Q: What does HSE06 give for cubic F₆NaTa (Fm3̄m)?
A: The volume per atom is 18.6 Å³/atom.

Task: estimate the HSE06 result for rhombohedral Ca₂IrPt₃ (R3̄m) (remark: without LO-TO splitting).
Answer: highest optical phonon frequency at Γ 222 cm⁻¹

Q: What does PBEsol give for KCdSbCl6 (P312) (-3% biaxial strain in the (0001) plane)?
A: The volume per atom is 30.2 Å³/atom.

Task: estimate the PET-MAD-S 1.6 (machine-learned potential) result for tetragonal BrLa₃O₄ (P4/mmm) (remark: without LO-TO splitting).
Answer: highest optical phonon frequency at Γ 499 cm⁻¹